{"formula": "dried amorphous SiO2, with strained, exposed Si and 1.4 free OH per nm²", "case": "C atom (in C3H7Cl2Si; bonded to 2 H and 2 C) of reacted Si(nPr)Cl3 (split into C3H7Cl2Si (on O) and Cl (on Si)), coverage 0.69 per nm²", "xc": "r²SCAN on r²SCAN+rVV10 geometries", "remark": "one small patch, and a learned potential made the glass; the surface is metastable, as it has a lower form; other products may be lower", "Bader charge of C (ground state) [e]": 0.07, "Bader charge of C (with the core hole, counting its charge) [e]": -1.06, "adsorbate's gain of Bader electrons with the core hole (which overstates the charge transfer)": 0.08}
{"formula": "Ru(0001), with a full layer of H in fcc hollows", "case": "C atom (in C11H24N3Zr, which has no bond to the surface; bonded to H, 2 C and Zr; one of 5 alike) of reacted ZrCp(NMe2)3 (turned into C11H24N3Zr (with H from the slab, with no bond to the surface)), coverage 0.99 per nm²", "xc": "r²SCAN on r²SCAN+rVV10 geometries", "remark": "other products may be lower; the hole is probably overscreened in this small cell; a charge-transfer final state, so the main line may lie higher", "Bader charge of C (with the core hole, counting its charge) [e]": -1.30, "adsorbate's gain of Bader electrons with the core hole (which overstates the charge transfer)": 0.75}
{"formula": "bare, unpassivated (-111) surface of the monoclinic polymorph of HfO2", "case": "C atom (bonded to 3 H and C; 2.2 Å above the adsorbate-free surface's top heavy atom; one of 2 alike) of intact adsorbed GaEt3, at a coverage of 0.76/nm²", "xc": "r²SCAN on r²SCAN+rVV10 geometries", "Bader charge of C (ground state) [e]": 0.05, "Bader charge of C (with the core hole, counting its charge) [e]": -1.08, "adsorbate's gain of Bader electrons with the core hole (which overstates the charge transfer)": 0.09, "range of the initial-state C 1s shifts over the like atoms (highest less lowest) [eV]": 0.08}